Calculated properties

* pristine Mo(110) slab, band of the skeletal bend at N bonded to two C and two Mo (mixed with the rock of CH3 bonded to N; symmetric Mo-N stretch of N bonded to two C and two Mo; one mode per cell) at the reacting site before the step NMe2* → NMe* + CH3* (earlier: NMe2 is adsorbed alone), 1.1 nm² supercell: DFT-PBEsol (remark: such values missed their lab check in r2SCAN+rVV10) band position (harmonic approximation) 497 cm-1
* gallium(III) nitride, substitutional Pt impurity at the Ga site, charge +2, spin 1/2, about Cs symmetry, nucleus: Ga with 4 N at 1.92 to 2.01 Å, 3.28 Å from the atom with the most spin, mean of 2 alike: hybrid DFT (HSE06) (remark: the isotropic part lacks core polarization) ⁶⁹Ga principal hyperfine coupling constant (smallest in magnitude) 11.2 MHz, gallium-69 hyperfine parameter along the principal axis of second-strongest coupling 12.3 MHz, principal value of A(⁶⁹Ga) with the greatest magnitude 19.8 MHz